Computed values

According to HSE06, a neutral Ta_Nb center in TaNb₄Ge₃ in C2/c (32-atom host supercell, chemical potentials taken from the elemental phases) (remark: doubtful: it includes the strain energy of another functional's geometry) has a formation energy of 0.2 eV.
According to r2SCAN, a neutral Ca vacancy in CaZn in Cmcm (24-atom cell, Zn-rich) has a formation energy of 1.5 eV.